Ga-Zn-O in the amorphous phase (Ga:Zn at. ratio 1:5), Ga atom (neighbours O at 1.90, 1.91, 1.92, 1.94 and 2.16 Å; nearest metal Zn at 2.75 Å; 4.41 Å from the defect) at an O vacancy (charge +1; the missing O was bonded to 1 Ga and 3 Zn; nearest metals Ga at 1.7 Å, Zn at 2.0 Å, Zn at 2.6 Å, Zn at 2.8 Å and Ga at 3.2 Å) by r²SCAN (remark: a learned potential made the glass; this form is never the stable one in HSE06) -> s-orbital spin population in the atom's PAW sphere 0.001 electrons, p-orbital spin population in the atom's PAW sphere 0.002 electrons, l = 2 spin population in the atom's PAW augmentation sphere 0.001 electrons